Calculated properties

TPSS gives pyrite-type silica in Pa-3, cubic (remark: doubtful: it includes the strain energy of another functional's geometry) a formation energy of -2.4 eV per atom. When SiO2 (alpha quartz, P3121) is measured, the formation enthalpy is -910.7 kJ/mol (single crystal, 298.15 K).
LDA predicts that BePb3S4 in P-43m has a computed bandgap of 0.0 eV.
r2SCAN predicts that Ba2La2O5 in P21/c, monoclinic (biaxial ε∥ = +1.5%, (001) plane) has a mean atomic volume of 18 Å^3/atom.
PET-OMat-S (machine-learned potential) predicts that Hf5Co4Ge in P4/mmm has a lowest zone-center optical phonon frequency (negative if imaginary) of 23.35 cm^-1.
r2SCAN predicts that HfGeO4 (hafnium germanate) in Cmmm, orthorhombic has a lowest zone-center optical phonon frequency (negative if imaginary) of 140.9 cm^-1.
OFR2 gives CdGaSbS in R3m, rhombohedral a computed bandgap of 0.3 eV.
PBEsol predicts that ilmenite cadmium metastannate in R-3, rhombohedral (-2.4% [1-100] uniaxial strain) has an E_strain of 3.950 meV per atom and a uniaxial stress σ (positive in tension) of -4.002 GPa.
r²SCAN+D3(BJ) gives OsO2F4 in P61, hexagonal (biaxial ε∥ = +1%, (0001) plane) a cell parameter a of 4.949 Å, a c lattice constant of 27.06 Å, a ρ of 5.176 g/cm3, an avg. NN distance rNN of 1.792 Å, a shortest Os–neighbor distance in the first coordination shell of 1.680 Å and a longest Os–X distance (X = first-shell neighbor) of 1.910 Å.